[LDA] PbB2ZrS5O [P1, #1]: energy of mixing from PbB2ZrO6 and PbB2ZrS6 in the R-3 structure = 2.180 meV/atom